First-principles data

Hf2Zr2Ti3N7 [R3m, rhombohedral], lead atom occupying a titanium lattice site (site 3 of 3), doped with 16.7% lead
functional: r²SCAN
remark: doubtful: the cells may differ in a second way, such as a distortion that only some of them made, so their differences needn't come from the stated change
mean distance from the doped site to its 6 nearest neighbours: 2.963 Å

AgSbTe2 [I41/amd], Pb substituting for Sb, 1 in 8
functional: r²SCAN
mean distance from the doped site to its 6 nearest neighbours: 3.189 Å
change in volume per atom: 0.174 %

Ni2VPO7 [Cm, monoclinic], palladium atom occupying a nickel lattice site, 1 out of 6
functional: HSE
remark: doubtful: a missing or small moment may come from starting with too little spin, or none
mean distance from the doped site to its 6 nearest neighbours: 2.309 Å

ilmenite-type LN, potassium atom occupying a niobium lattice site, 1 out of 8
functional: GGA-PBEsol
mean distance from the doped site to its 6 nearest neighbours: 2.686 Å
change in volume per atom: 5.088 %

Na4HF3 [Pm-3m], Ca substituting for Na (next to 4 F and 2 H), 1 in 16
functional: r²SCAN
remark: doubtful
mean distance from the doped site to its 6 nearest neighbours: 2.273 Å

hollandite-type KCr4O8, iron atom occupying a chromium lattice site, doped with 12.5% iron
functional: r²SCAN
remark: doubtful: the run may have ended in a false, metastable or unconverged electronic or spin state
mean distance from the doped site to its 6 nearest neighbours: 1.896 Å
change in volume per atom: -0.703 %

Cs2TlTiCl6 [Fm-3m], Pt substituting for Ti, 1 in 4
functional: r²SCAN
remark: doubtful: the cell's symmetry or starting geometry may have kept it from a lower structure
mean distance from the doped site to its 6 nearest neighbours: 2.439 Å

In4BiTe2 [I41/amd], Cl substituting for Te, 1 in 8
functional: r²SCAN
remark: doubtful: the cells may differ in a second way, such as a distortion that only some of them made, so their differences needn't come from the stated change
mean distance from the doped site to its 6 nearest neighbours: 3.161 Å
change in volume per atom: 0.846 %

LiHFeAsO5 [P-1, triclinic], lead atom occupying a lithium lattice site, 1 out of 4
functional: r²SCAN
remark: not the ground state
mean distance from the doped site to its 6 nearest neighbours: 2.549 Å
change in volume per atom: 6.603 %

LiNbO3-type zinc metastannate [R3c, rhombohedral], niobium atom occupying a tin lattice site, doped with 25% niobium
functional: r²SCAN
remark: doubtful: the cells may be in different spin or electronic states, so their differences needn't come from the stated change
mean distance from the doped site to its 6 nearest neighbours: 2.047 Å

tantalum(V) oxide [Cmmm, orthorhombic], molybdenum atom occupying a tantalum lattice site, doped with 12.5% molybdenum
functional: r²SCAN
remark: doubtful: the cells may differ in a second way, such as a distortion that only some of them made, so their differences needn't come from the stated change
mean distance from the doped site to its 6 nearest neighbours: 1.970 Å
change in volume per atom: 0.072 %

cubic cuprous nitride, silicon atom occupying a nitrogen lattice site, 1 out of 8
functional: r²SCAN
mean distance from the doped site to its 6 nearest neighbours: 2.322 Å
change in volume per atom: -0.155 %